Sc6CuAuAl4 (space group I4/mmm) | r2SCAN+SOC (remark: doubtful: the cell and its end members may not have kept one structure) | excess enthalpy over a mechanical mixture of P4/mmm Sc<sub>3</sub>CuAl<sub>2</sub> and P4/mmm Sc<sub>3</sub>AuAl<sub>2</sub> 0.094 meV atom⁻¹